Crystal & Space group & System & Theory & Remark & Result \\
\hline
orthorhombic WNb$_2$CN$_2$ & Amm2 & - & HSE06 & - & density of states N(E) averaged over approximately E$_F$ ± 0.2 eV 0.084 states/eV per atom; G$_{Hill}$ 257.3 GPa; E$_{VRH}$ 624.4 GPa; Voigt-Reuss-Hill Poisson ratio ν$_{VRH}$ 0.213; longitudinal acoustic velocity (polycrystalline average) 8.127 km s⁻¹; aggregate shear-wave velocity V$_S$ 4.906 km s⁻¹ \\
hexagonal Zn$_6$Ta$_2$Sc & P6/mmm & - & TM & - & density of states N(E) averaged over approximately E$_F$ ± 0.2 eV 0.574 states/eV per atom \\
tetragonal Pd$_4$Se & P$\bar{4}$2$_1$c & (001) plane strained biaxially by -2% & r²SCAN+SOC & - & density of states N(E) averaged over approximately E$_F$ ± 0.2 eV 0.458 states/eV per atom; strain energy E$_s$ 5.215 meV per atom; average of the two in-plane principal stresses (tension taken as positive) -2.464 GPa \\
CoNi2Ga & P4/mmm & on the lattice of PtNi2Ga & HSEsol & - & density of states N(E) averaged over approximately E$_F$ ± 0.2 eV 0.392 states/eV per atom; spin polarization P close to the Fermi level -27.38 %; largest single-site spin moment (m$_{max}$) 2.015 μ_B \\
monoclinic VGe & Cm & at 3 GPa & LDA & - & density of states N(E) averaged over approximately E$_F$ ± 0.2 eV 0.708 states/eV per atom \\
HfMoS3Te & P3m1 & on the lattice of TiMoS3Te & rVV10 & - & density of states N(E) averaged over approximately E$_F$ ± 0.2 eV 0.321 states/eV per atom \\
tetragonal PdV$_2$ & P4/nmm & - & r2SCAN & - & density of states N(E) averaged over approximately E$_F$ ± 0.2 eV 0.871 states/eV per atom \\
tetragonal Ni$_2$ZrP$_2$ & I4/mmm & (100) plane strained biaxially by +1% & MS-B86bl & - & density of states N(E) averaged over approximately E$_F$ ± 0.2 eV 0.362 states/eV per atom; strain energy E$_s$ 2.801 meV per atom; average of the two in-plane principal stresses (tension taken as positive) 3.371 GPa \\
tetragonal In$_2$Zn$_3$PdZr$_2$ & P$\bar{4}$m2 & same cell size and shape as Zr$_2$PdCu$_3$In$_2$ & PBEsol & - & density of states N(E) averaged over approximately E$_F$ ± 0.2 eV 0.416 states/eV per atom \\
orthorhombic Ni$_5$Ir & Cmmm & - & r²SCAN+rVV10 & - & density of states N(E) averaged over approximately E$_F$ ± 0.2 eV 1.144 states/eV per atom; spin polarization P close to the Fermi level -67.65 %; largest single-site spin moment (m$_{max}$) 0.856 μ_B \\
tetragonal SnZn$_4$Se$_5$ & I4/mmm & same cell size and shape as Cd$_4$SnSe$_5$ & r2SCAN & - & density of states N(E) averaged over approximately E$_F$ ± 0.2 eV 0.180 states/eV per atom \\
hexagonal AlB$_2$ & P6/mmm & - & rSCAN & - & density of states N(E) averaged over approximately E$_F$ ± 0.2 eV 0.116 states/eV per atom \\
LaZn2Al2 & P4/mmm & on the lattice of SrZn2Al2 & HSE06 & - & density of states N(E) averaged over approximately E$_F$ ± 0.2 eV 0.211 states/eV per atom \\
rhombohedral Al$_2$Hf$_3$B$_4$ & R32 & +1.6% axial strain along [1$\bar{1}$00] at fixed cross-section & PBEsol & - & density of states N(E) averaged over approximately E$_F$ ± 0.2 eV 0.128 states/eV per atom; strain energy E$_s$ 3.372 meV per atom; σ (uniaxial, tension positive) 5.410 GPa \\
trigonal Zn$_2$In$_2$MgSr & P$\bar{3}$m1 & - & r²SCAN+rVV10 & - & density of states N(E) averaged over approximately E$_F$ ± 0.2 eV 0.351 states/eV per atom \\
orthorhombic TiHf$_2$N$_3$ & Immm & - & r2SCAN & - & density of states N(E) averaged over approximately E$_F$ ± 0.2 eV 0.375 states/eV per atom \\
monoclinic Ti$_2$SSe$_3$ & Pm & [100] axis strained uniaxially by -3% & PBEsol & - & density of states N(E) averaged over approximately E$_F$ ± 0.2 eV 0.297 states/eV per atom \\
orthorhombic Al$_4$RhNi$_2$Co & Pmmm & - & HSE06 & - & density of states N(E) averaged over approximately E$_F$ ± 0.2 eV 0.250 states/eV per atom; G$_{Hill}$ 93.24 GPa; E$_{VRH}$ 239.9 GPa; Voigt-Reuss-Hill Poisson ratio ν$_{VRH}$ 0.286; longitudinal acoustic velocity (polycrystalline average) 6.822 km s⁻¹; aggregate shear-wave velocity V$_S$ 3.732 km s⁻¹ \\
tetragonal MgLa$_2$Ca & P4/mmm & - & HSE06 & - & density of states N(E) averaged over approximately E$_F$ ± 0.2 eV 0.660 states/eV per atom; mean Fermi velocity ⟨v$_F$⟩ 3.150 10⁵ m/s \\
MnP-type PtGe & Pnma & (100) plane strained biaxially by -0.75% & vdW-DF2 & - & density of states N(E) averaged over approximately E$_F$ ± 0.2 eV 0.347 states/eV per atom; strain energy E$_s$ 0.537 meV per atom; average of the two in-plane principal stresses (tension taken as positive) -0.770 GPa \\
cubic W$_5$V$_3$ & Im$\bar{3}$m & - & HSE12 & - & density of states N(E) averaged over approximately E$_F$ ± 0.2 eV 0.503 states/eV per atom \\
orthorhombic IrFeSi$_8$ & Cmmm & - & HSE06 & - & density of states N(E) averaged over approximately E$_F$ ± 0.2 eV 0.153 states/eV per atom \\
NbWTa2Si4 & Pmm2 & - & PBEsol & doubtful: it relaxed to a cell whose proportions differ from the given one's by over 8% & density of states N(E) averaged over approximately E$_F$ ± 0.2 eV 0.417 states/eV per atom \\
cubic ZnCuTiMg & F$\bar{4}$3m & - & HSE06 & - & density of states N(E) averaged over approximately E$_F$ ± 0.2 eV 0.416 states/eV per atom; mean Fermi velocity ⟨v$_F$⟩ 5.524 10⁵ m/s \\
rhombohedral IrB$_4$ & R$\bar{3}$m & same cell size and shape as NiB$_4$ & optB88-vdW & - & density of states N(E) averaged over approximately E$_F$ ± 0.2 eV 0.335 states/eV per atom \\
orthorhombic CuZnAu$_4$Cd$_2$Ba$_2$ & C222 & - & r²SCAN+SOC & doubtful & density of states N(E) averaged over approximately E$_F$ ± 0.2 eV 0.387 states/eV per atom \\
orthorhombic Zn$_5$Cu$_3$ & Cmmm & - & LDA & - & density of states N(E) averaged over approximately E$_F$ ± 0.2 eV 0.239 states/eV per atom \\
cubic MoNb$_2$Ti & F$\bar{4}$3m & - & r2SCAN & - & density of states N(E) averaged over approximately E$_F$ ± 0.2 eV 1.461 states/eV per atom; mean Fermi velocity ⟨v$_F$⟩ 4.543 10⁵ m/s; Drude ħω_p (rms average over x, y and z) 7.574 eV; product of resistivity and electron mean free path, averaged over directions 4.582 10⁻¹⁶ Ω m² \\
Mg3PtSi3Ge2 & P-62m & on the lattice of Mg3PtGa3Ge2 & HSE06 & - & density of states N(E) averaged over approximately E$_F$ ± 0.2 eV 0.275 states/eV per atom \\
tetragonal VBa$_2$O$_4$ & I4/mmm & - & PBEsol & - & density of states N(E) averaged over approximately E$_F$ ± 0.2 eV 0.393 states/eV per atom; spin polarization P close to the Fermi level 82.85 %; G$_{Hill}$ 55.97 GPa; E$_{VRH}$ 144.7 GPa; elastic modulus C$_{11}$ 209.0 GPa; elastic modulus C$_{12}$ 86.22 GPa \\
tetragonal Zn$_2$Ru$_4$NbGe & P4/mmm & - & HSEsol & - & density of states N(E) averaged over approximately E$_F$ ± 0.2 eV 0.470 states/eV per atom \\
hexagonal RuGe & P6/mmm & same cell size and shape as FeGe & r2SCAN & - & density of states N(E) averaged over approximately E$_F$ ± 0.2 eV 0.641 states/eV per atom; spin polarization P close to the Fermi level -30.73 %; largest single-site spin moment (m$_{max}$) 0.877 μ_B \\